First-principles data

At the HSEsol level, AuIn26As26I [R3m] shows a crystal density of 5.78 g/cm³ and an energy relative to the most stable decomposition products of 26 meV atom⁻¹. According to hybrid DFT (HSE06), K16ZnO2(CN2)7 [C2/m] has a calculated bandgap of 4.20 eV. According to DFT (r2SCAN), Co2V2O7 [P21/c] has a ΔEf of -2.08 eV atom⁻¹. According to r2SCAN+rVV10, the (111) surface of CsIr2B2 [Fddd] has an E_vac − EF of 2.33 eV. According to r2SCAN+U, CoAs2O4 [P42/mbc] has a rigidity modulus of 27 GPa and a tensile modulus of 71 GPa. According to DFT (r2SCAN), neutral Va_Y in Y2NiRhBi2 [P-4m2] has a ΔM_tot per vacancy of 0.48 Bohr magnetons. According to DFT (r2SCAN), RaSi [P212121] has a ΔEf of -0.30 eV atom⁻¹. According to DFT (r2SCAN), the (211) surface of La2Ni2Ga [Immm] (spin polarization neglected) has an E_vac − EF of 2.99 eV.